[r²SCAN] CdNiC2O6 (space group R-3): net magnetic moment μ = 0.2 μB per atom
[HSE06] orthorhombic YMoN3 (space group Ama2): calculated band-gap energy = 2.0 eV
[r²SCAN] orthorhombic TiNbAl6 (space group Cmme), at 6 GPa: spectral reflectance at 589 nm = 52.46 %, n(589 nm) = 4.576, k at 589 nm = 2.722, n(193 nm) = 1.450, k at 193 nm = 3.294
[vdW-DF-cx] rhombohedral Ti3SbTe6 (space group R-3), using the Ti3VTe6 cell parameters: electronic density of states near the Fermi level (within about 0.2 eV) = 0.739 states/eV per atom
[Stillinger-Weber (force field)] tetragonal CdHg4Se5 (space group I-4), biaxially strained by -4.5% in the (001) plane: total energy per atom referenced to zero strain = 26.14 meV atom⁻¹, average in-plane stress (tensile positive) = -3.394 GPa
[TM] TlPbGeO3F (space group P-6m2), at 10 GPa: V/N = 17 Å^3/atom
[HSE06] rhombohedral Hf3Co4Al (space group R-3m) (remark: without LO-TO splitting): maximum zone-center phonon frequency (no LO-TO splitting) = 259 cm⁻¹
[HSE06+D3(BJ)] CH3Br (space group P21/c): electron effective mass = 1.31 m₀
[HSE06+D3(BJ)] trigonal Zr4S2Se5Te (space group P3m1), biaxially strained by -0.5% in the (0001) plane: electronic density of states near the Fermi level (within about 0.4 eV) = 0.150 states/eV per atom
[PBEsol] tetragonal RuFe2ZnC (space group P4/mmm), uniaxial strain ε = +3.6% along [001]: total energy per atom referenced to zero strain = 19.58 meV atom⁻¹, uniaxial stress (+ tensile, − compressive) = 14.93 GPa
[HSE06] tetragonal BaSr2Lu2O6 (space group I4/mmm), using the BaSr2Sc2O6 cell parameters: electron effective mass = 1.01 m₀
[optPBE-vdW] Ta6VFe (space group Fmmm): electronic density of states near the Fermi level (within about 0.4 eV) = 1.056 states/eV per atom
[PBEsol] orthorhombic Hf2FeIr3 (space group Cmmm): electronic density of states near the Fermi level (within about 0.2 eV) = 0.761 states/eV per atom, DOS spin polarization near EF = -38.45 %, maximum site-projected spin moment = 2.113 μ_B
[HSE06] orthorhombic Hf3SnO8 (space group Cmmm): electron effective mass = 0.64 m₀
[PET-OMat-S (machine-learned potential)] Gd2Mn2O7 (space group C2/m), -1.2% uniaxial strain along [100]: total energy per atom referenced to zero strain = 0.605 meV atom⁻¹, uniaxial stress (+ tensile, − compressive) = -1.034 GPa
[HSE06] orthorhombic Sr2CaMgCl8 (space group Cmmm): E_f = -2.4 eV/atom